ZrIr2In (space group I4/mmm)
functional: r²SCAN
DOS within ~0.2 eV of EF: 0.234 states/eV per atom
Fermi-surface average of vF: 8.580 10⁵ m/s
Drude plasma energy ħω_p along the c axis: 8.500 eV
ρ0λ along c: 6.147 10⁻¹⁶ Ω m²